{"compound": "amorphous Nb2O5", "system": "interstitial boron", "method": "hybrid DFT (HSE06)", "remark": "this method failed its lab check; a learned potential made the glass; the carrier often lies away from the defect", "σ[ε(+3/+2)] over sites, level referenced to the VBM [eV]": 0.16, "σ[ε(+2/+1)] over sites, level referenced to the VBM [eV]": 0.16, "σ[ε(+3/+1)] over sites, level referenced to the VBM [eV]": 0.11}
{"compound": "amorphous Ga2O3", "system": "substitutional copper on the gallium site", "method": "hybrid DFT (HSE06)", "remark": "this method failed its lab check; a learned potential made the glass; often metastable", "σ[ε(-1/-2)] over sites, level referenced to the VBM [eV]": 0.37}
{"compound": "amorphous Al2MgO4", "system": "substitutional chromium on the magnesium site", "method": "hybrid DFT (HSE06)", "remark": "this method failed its lab check; a learned potential made the glass", "σ[ε(+2/+1)] over sites, level referenced to the VBM [eV]": 0.47, "σ[ε(+1/0)] over sites, level referenced to the VBM [eV]": 0.54, "σ[ε(+3/+1)] over sites, level referenced to the VBM [eV]": 0.17}
{"compound": "amorphous Ta2O5", "system": "interstitial Ni", "method": "hybrid DFT (HSE06)", "remark": "this method failed its lab check; a learned potential made the glass; the carrier often lies away from the defect", "σ[ε(+4/+3)] over sites, level referenced to the VBM [eV]": 0.43, "σ[ε(+4/+2)] over sites, level referenced to the VBM [eV]": 0.17}
{"compound": "amorphous LaAlO3", "system": "substitutional selenium on the aluminum site", "method": "hybrid DFT (HSE06)", "remark": "this method failed its lab check; a learned potential made the glass", "σ[ε(+1/0)] over sites, level referenced to the VBM [eV]": 0.41}
{"compound": "amorphous Si4N2O5", "system": "substitutional carbon on the nitrogen site", "method": "hybrid DFT (HSE06)", "remark": "this method failed its lab check in oxides; a learned potential made the glass; HSE06 spreads holes too much in silica; the carrier often lies away from the defect", "σ[ε(+2/0)] over sites, level referenced to the VBM [eV]": 0.48}
{"compound": "amorphous InGaZnO4", "system": "substitutional copper on the gallium site", "method": "hybrid DFT (HSE06)", "remark": "this method failed its lab check; a learned potential made the glass", "σ[ε(0/-1)] over sites, level referenced to the VBM [eV]": 0.13}
{"compound": "amorphous SiO2", "system": "substitutional copper on the silicon site", "method": "hybrid DFT (HSE06)", "remark": "this method failed its lab check; a learned potential made the glass; HSE06 spreads holes too much in silica", "σ[ε(-1/-2)] over sites, level referenced to the VBM [eV]": 0.17}
{"compound": "amorphous AlN", "system": "substitutional selenium on the aluminum site", "method": "hybrid DFT (HSE06)", "remark": "this method failed its lab check in oxides; a learned potential made the glass; the carrier often lies away from the defect", "σ[ε(+3/+1)] over sites, level referenced to the VBM [eV]": 0.15}